Computed values

Crystal	Symmetry	System	Theory	Result
Ba15CrP48	P1	-	r2SCAN+rVV10	ρ 3.78 g/cm^3; energy relative to the most stable decomposition products 52 meV atom⁻¹; atomisation energy per atom 4.01 eV/atom
selenium tetrafluoride (SeF4)	P212121	-	r2SCAN+rVV10	B0 13 GPa
AsCaFMgO4	C2/c	-	r2SCAN+U, scaled to measurement	Mn²⁺ luminescence energy from r2SCAN+U 1.83 eV
Na2CuAl7	P4mm	-	r2SCAN+rVV10	formation energy 0.02 eV/atom
CaPtSb	Pnma	-	r2SCAN+rVV10	G 42 GPa; Young's modulus (Y) 111 GPa
Pd3S	Cmcm	(112) surface plane	DFT (r2SCAN)	Ead of C using r²SCAN 2.588 eV; ΔE_CH3* (r2SCAN) 0.65 eV; r2SCAN adsorption energy of C relative to that of CH3 1.93 eV
Cu2ScTe3	C2/m	-	r2SCAN+rVV10	volume 24.6 A^3/atom
In2KPt2	I4/mmm	-	r2SCAN+rVV10	ρ 9.44 g/cm^3; atomisation energy per atom 4.12 eV/atom; DOS(EF) 0.501 per eV per atom
Rb2SnO2	P-1	-	G0W0 with spin-orbit coupling	calculated energy band gap 3.21 eV
Gd2HgS4	I-42d	-	hybrid DFT (HSE06)	calculated minimum direct energy gap 1.96 eV; calculated E_gap with SO coupling 1.96 eV
O3TiV	R3c	-	DFT (r2SCAN)	ρ 4.77 g/cm^3; energy relative to the most stable decomposition products -24 meV atom⁻¹; atomisation energy per atom 6.56 eV/atom
Na6O4Zn	P63mc	(11-20) surface plane	r2SCAN+rVV10	surface energy σ 0.71 J m-2